Simulation summary

compound	symmetry	method	polycrystalline P-wave velocity [km/s]	shear sound speed (polycrystalline) [km/s]	Debye temperature from elastic constants [K]
Hf$_2$CrN$_3$	No. 71	DFT-PBEsol	6.258	3.547	534.7
CoSnCl$_2$F$_4$	No. 2	DFT-PBEsol	3.601	2.168	274.5
Al$_4$AsP$_3$	No. 38	DFT-PBEsol	7.225	4.035	484.7
CdY$_3$N	No. 47	DFT-PBEsol	4.489	2.485	294.7